DFT results

With hybrid DFT (HSE06), we obtain for a Sb-for-Zn substitution in zinc-blende ZnTe (in the q = +1 charge state) (remark: from a small supercell, whose images affect the defect strongly) an interatomic separation r(Sb-Te) for the 4 Te atoms closest to Sb of 2.93 Å and a Sb–Te bond-stretching stiffness for each of the 4 Te atoms closest to Sb of 3.8 eV/Å².